Calculated properties

AlBiTe2 (C2/c)
functional: PBEsol
density of states within about 0.4 eV of the Fermi level: 0.309 states/eV per atom
highest zone-centre vibration of the computed cell: 298.7 cm⁻¹

ZrTaSi (I4/mmm)
functional: HSE06
density of states within about 0.4 eV of the Fermi level: 0.392 states/eV per atom

HgZnZr2Sc8 (I4/mmm), uniaxial ε_[110] = +2%, ε⊥ = 0
functional: HSE06
density of states within about 0.4 eV of the Fermi level: 0.963 states/eV per atom
energy relative to the unstrained cell: 3.464 meV/atom
uniaxial stress, positive in tension: 2.385 GPa

ZnPdMg2 (Immm)
functional: r2SCAN
density of states within about 0.4 eV of the Fermi level: 0.287 states/eV per atom

GaMgCr8 (P-1)
functional: SCAN
density of states within about 0.4 eV of the Fermi level: 0.740 states/eV per atom

Tl2AlZn3Y3La3 (Imm2)
functional: r2SCAN+SOC
density of states within about 0.4 eV of the Fermi level: 0.695 states/eV per atom

PdIrSc2 (Cmmm)
functional: LDA
density of states within about 0.4 eV of the Fermi level: 0.600 states/eV per atom

hcp Au (P6_3/mmc)
functional: PBEsol
density of states within about 0.4 eV of the Fermi level: 0.295 states/eV per atom
Drude plasma energy (mean over directions): 8.811 eV
Drude plasma energy (in the basal plane): 8.813 eV
Drude plasma energy (along c): 8.808 eV
resistivity times mean free path, ρλ (mean over directions): 8.304 10⁻¹⁶ Ω m²
resistivity times mean free path, ρλ (in the basal plane): 8.160 10⁻¹⁶ Ω m²
lab value: Au (Fm-3m): plasma energy = 9.02 eV (Drude fit to measurements, epsilon infinity taken as 1), plasma energy = 9 eV (approximate, Drude plasma energy), plasma energy = 9 eV

Al8YSr3 (P3m1), using the Ca3YAl8 cell parameters
functional: PBEsol
density of states within about 0.4 eV of the Fermi level: 0.531 states/eV per atom

InB5P3Sb3 (P3m1)
functional: MS1
density of states within about 0.4 eV of the Fermi level: 0.138 states/eV per atom

MnP2 (P6/mmm)
functional: vdW-DF
remark: not the ground state
density of states within about 0.4 eV of the Fermi level: 0.799 states/eV per atom
largest spin moment on one atom: 3.732 μB

RhCaN (P4/mmm)
functional: HSEsol
density of states within about 0.4 eV of the Fermi level: 0.292 states/eV per atom

Ag6Mg4SrBa (P6/mmm), biaxially strained by +4.5% in the (10-10) plane, cell otherwise fixed
functional: PBEsol
density of states within about 0.4 eV of the Fermi level: 0.481 states/eV per atom
mean in-plane stress, positive in tension: 4.457 GPa

Co2NiPt3Cu6 (C2/m)
functional: HSE06
density of states within about 0.4 eV of the Fermi level: 0.299 states/eV per atom
spin polarisation near the Fermi level: -14.15 %
largest spin moment on one atom: 2.023 μB

Mn4Zn3GaGe4 (Amm2)
functional: r2SCAN
density of states within about 0.4 eV of the Fermi level: 0.445 states/eV per atom
spin polarisation near the Fermi level: -8.32 %
largest spin moment on one atom: 2.751 μB

NiSe2 (P-3m1)
functional: r2SCAN+rVV10
density of states within about 0.4 eV of the Fermi level: 0.446 states/eV per atom
highest zone-centre vibration of the computed cell: 276.3 cm⁻¹